DFT results

| Formula | Symmetry | System | Functional | Remark | Result | experimental value |
|---|---|---|---|---|---|---|
| infinite-layer LaNiO2 | - | -3% biaxial strain parallel to (100) | DFT (PBEsol) | - | lowest Γ-point phonon frequency excluding acoustic modes (imaginary reported as negative) 113.1 cm-1 | - |
| Ta-Cu compound Ta3Cu2 | I4/mmm | - | BEEF-vdW | - | bulk modulus 174 GPa | - |
| FeCu3C6N6 | P-31m | - | PBEsol+SOC | - | mean density of states in a window of roughly ±0.4 eV centred on E_F 0.475 states/eV per atom; largest atomic spin magnetic moment 0.541 μ_B; maximum on-site orbital magnetic moment (absolute value) 0.086 μ_B | - |
| LiBa2AgSb2 | P-6m2 | - | r2SCAN meta-GGA | - | m_h* (harmonic average over directions) 0.136 m0 | - |
| V-W-Ir-Ni compound VWIrNi | Pmmm | - | HSE06 hybrid DFT | - | mean atomic volume 13 Å³/atom | - |
| SnPt2S2TeSe3 | Cm | - | rMS-RPBEl | doubtful: it includes the strain energy of another functional's geometry | formation energy referenced to the C2/m phases of SnPt2S2Se4 and SnPt2S2Te4 -5.445 meV/atom | - |
| LuScCu2O2Se2 | P4mm | - | HSE06 hybrid DFT | - | mean atomic volume 15 Å³/atom | - |
| AgHg2BSe4 | I-4 | -1.6% biaxial strain parallel to (001) | HSE06 hybrid DFT | - | theoretical bandgap energy 0.7 eV | - |
| Hf-Ru compound Hf2Ru | P4/mmm | - | SevenNet-l3i5 (machine-learned potential) | - | lowest Γ-point phonon frequency excluding acoustic modes (imaginary reported as negative) 34.75 cm-1 | - |
| Sc-Ni-Cu compound ScNi4Cu | F-43m | - | HISS | - | mean atomic volume 12 Å³/atom | - |
| hafnium titanium niobium nitride HfTiNbN3 | I4mm | - | HSE06 hybrid DFT | doubtful: it includes the strain energy of another functional's geometry | formation energy -1.5 eV/atom | - |
| copper phosphide CuP2 | P2_1/c | - | r2SCAN meta-GGA | - | formation energy -0.2 eV/atom | formation enthalpy -121 kJ/mol (298 K) |